We ran vdW-DF3-opt2 on Ir3RhSn2 (space group Pmn2_1) (remark: doubtful: it includes the strain energy of another functional's geometry) and found that its ΔH_mix relative to Rh2Sn (Pnma) and Ir2Sn (Pnma) is 3.076 meV per atom. We ran vdW-DF3-opt2 on IrRhSn (space group Pnma) (remark: doubtful: it includes the strain energy of another functional's geometry) and found that its ΔH_mix relative to Rh2Sn (Pnma) and Ir2Sn (Pnma) is 3.274 meV per atom.